- atomic P adsorbed on Ru(0001): rev-vdW-DF2 shortest bond from adsorbate P to surface Ru 2.30 Å